We ran HSE06 on hexagonal Ca4OCl6 in P6_3mc, hexagonal and found that its net magnetic moment is 0.00 μB/atom.

When hexagonal Fe2Mn3Si3 in P6_3/mcm, hexagonal is calculated with r2SCAN with spin-orbit coupling, self-consistent, the self-consistent anisotropy constant K in r2SCAN is -0.136 MJ/m³ and the self-consistent anisotropy energy per magnetic atom in r2SCAN is -0.017 meV.

When tetragonal MnLa2Sb4 in P-4m2, tetragonal (double counting: fixed, kelvin: 600) is calculated with r2SCAN+DMFT at 600 K with a fixed double counting, the magnetic ions' share of the states at the poorer edge of the gap by DMFT, taken as 0 if there is no gap or a wide band sets it is 0.00 %.

We ran r2SCAN+rVV10 on tetragonal SnGaCuS4 in I-4, tetragonal and found that its bulk modulus is 48 GPa.